{"formula": "PtGeS₄", "sg": "C2/m", "case": "300 K", "xc": "r2SCAN+rVV10", "median mean free path of heat carriers [nm]": 92, "median group velocity vg of the heat carriers [km/s]": 3.2, "τ_median of heat-conducting phonons [ps]": 25}